{"formula": "Ga2AlInO6", "sg": "No. 146", "xc": "AM05", "remark": "doubtful: it includes the strain energy of another functional's geometry", "formation energy referenced to the R32 phases of GaAlO3 and GaInO3 [meV atom⁻¹]": 1.455}